FeZn13 (space group C2/m), +1.6% biaxial strain in the (001) plane | DFT-PBEsol (remark: doubtful) | elastic strain energy: 3.836 meV atom⁻¹
orthorhombic B7ReY3 (space group No. 63), -0.8% (001) biaxial strain | PET-OMat-S (machine-learned potential) | elastic strain energy: 1.785 meV atom⁻¹ | avg. in-plane stress (+ = tension): -3.027 GPa
sillimanite (Al2SiO5) (space group Pnma), -3% biaxial strain in the (100) plane | SevenNet-0 (machine-learned potential) | elastic strain energy: 17.86 meV atom⁻¹ | avg. in-plane stress (+ = tension): -9.075 GPa
AuBr, sheet, +1% biaxial strain in its plane | DFT-PBE | elastic strain energy: 0.241 meV atom⁻¹ | average in-plane stress (tensile positive): 0.105 N/m
monoclinic B4N3P (space group No. 8), shear strain of +3.6% between the [010] and [100] directions | MACE-MPA-0 (machine-learned potential) | elastic strain energy: 3.892 meV atom⁻¹ | σ_shear: 4.638 GPa
orthorhombic O9TeW2 (space group No. 65), under uniaxial strain of -2.4% in the [100] direction | DFT-PBE | elastic strain energy: 9.864 meV atom⁻¹ | uniaxial stress (+ tensile, − compressive): -8.764 GPa
rhombohedral Bi2FeO6Ru (space group No. 146), under uniaxial strain of +0.8% in the [0001] direction | MACE-MPA-0 (machine-learned potential) | elastic strain energy: 0.234 meV atom⁻¹ | uniaxial stress (+ tensile, − compressive): 0.705 GPa
In2GaP3 (space group P3m1), +3.6% shear strain between [1-100] and [11-20] | DFT-PBEsol | elastic strain energy: 3.789 meV atom⁻¹ | σ_shear: 1.427 GPa
cubic perovskite NbO3Sr, -2.25% (110) biaxial strain | SevenNet-l3i5 (machine-learned potential) | elastic strain energy: 11.95 meV atom⁻¹ | avg. in-plane stress (+ = tension): -6.442 GPa
hexagonal diamond elemental silicon (space group No. 194), +4.5% (0001) biaxial strain | DFT (LDA) | elastic strain energy: 52.73 meV atom⁻¹ | avg. in-plane stress (+ = tension): 8.738 GPa
tetragonal CaO4SrTi (space group No. 107), -3% biaxial (001) strain at constant perpendicular cell length | rigid-ion Morse (force field) | elastic strain energy: 23.98 meV atom⁻¹ | avg. in-plane stress (+ = tension): -10.67 GPa
C15 Au2Na, +1.5% strain along [110], no Poisson relaxation | PET-OMAD-S (machine-learned potential) | elastic strain energy: 1.647 meV atom⁻¹ | uniaxial stress (+ tensile, − compressive): 1.764 GPa
wurtzite aluminum monophosphide (space group No. 186), shear strain of +2.25% between the [11-20] and [0001] directions | DFT-PBEsol | elastic strain energy: 1.159 meV atom⁻¹ | σ_shear: 0.806 GPa
MoSe4W, freestanding sheet, biaxial in-plane strain ε = +3% | PET-OMat-S (machine-learned potential) | elastic strain energy: 22.28 meV atom⁻¹ | average in-plane stress (tensile positive): 3.602 N/m
trigonal AsGa2P (space group No. 156), shear strain of +1.5% between the [11-20] and [1-100] directions | GFN1-xTB (tight binding) | elastic strain energy: 0.562 meV atom⁻¹ | σ_shear: 0.522 GPa
VCoSi (space group F-43m), +3% biaxial strain in the (001) plane | PET-OMat-S (machine-learned potential) | elastic strain energy: 24.03 meV atom⁻¹ | avg. in-plane stress (+ = tension): 9.554 GPa